## BaSrAg (C2/m)
r2SCAN meta-GGA results
elastic constant (C11): 20.9 GPa
elastic constant (C12): 12.8 GPa
elastic constant (C13): 9.6 GPa
elastic constant (C22): 25.8 GPa
elastic constant (C23): 10.9 GPa
elastic constant (C33): 29.8 GPa

## CrSbSe₃ (P2₁/m)
r²SCAN+rVV10 results
elastic constant (C46): -0.3 GPa